Simulation summary

silicon, Cuᵢ defect, charge state +1 by r2SCAN meta-GGA (remark: such values missed their lab check; one k-point can split like atoms by about 0.3 eV; the frozen core may make Si's shifts 10 to 20% too large) -> initial-state Si 2p BE shift vs. the perfect crystal (avg. of 4 atoms, 2.4 Å from defect center) 0.55 eV, initial-state Si 2p BE shift vs. the perfect crystal (avg. of 3 atoms, 2.7 Å from defect center) 0.49 eV, initial-state Si 2p BE shift vs. the perfect crystal (avg. of 3 atoms, 2.8 Å from defect center) 0.48 eV, initial-state Si 2p BE shift vs. the perfect crystal (avg. of 5 atoms, 4.5 Å from defect center) 0.27 eV
4H-silicon carbide, nearest-neighbor P_C–Fᵢ pair, 4H, q = 0, C site (4 × Si at 1.88–1.90 Å) by r2SCAN meta-GGA (remark: such values missed their lab check; the frozen core may make Si's shifts 10 to 20% too large) -> Si 2p binding energy shift relative to defect-free bulk in the initial-state approximation (single atom 1.8 Å from the defect centre) 0.12 eV, initial-state Si 2p BE shift vs. the perfect crystal (avg. of 2 atoms, 2.2 Å from defect center) 0.06 eV, initial-state Si 2p BE shift vs. the perfect crystal (avg. of 2 atoms, 2.7 Å from defect center) 0.21 eV, Si 2p binding energy shift relative to defect-free bulk in the initial-state approximation (single atom 3.0 Å from the defect centre) 0.10 eV, Si 2p binding energy shift relative to defect-free bulk in the initial-state approximation (single atom 3.2 Å from the defect centre) -0.07 eV, Si 2p binding energy shift relative to defect-free bulk in the initial-state approximation (single atom 4.3 Å from the defect centre) -0.26 eV
low quartz (silica), nearest-neighbor C_O–C_Si pair, charge state 0 by r2SCAN meta-GGA (remark: such values missed their lab check; the frozen core may make Si's shifts 10 to 20% too large) -> Si 2p binding energy shift relative to defect-free bulk in the initial-state approximation (single atom 2.0 Å from the defect centre) -0.21 eV, Si 2p binding energy shift relative to defect-free bulk in the initial-state approximation (single atom 3.1 Å from the defect centre) 0.34 eV, Si 2p binding energy shift relative to defect-free bulk in the initial-state approximation (single atom 3.4 Å from the defect centre) 0.06 eV, Si 2p binding energy shift relative to defect-free bulk in the initial-state approximation (single atom 3.6 Å from the defect centre) 0.35 eV, Si 2p binding energy shift relative to defect-free bulk in the initial-state approximation (single atom 4.0 Å from the defect centre) 0.04 eV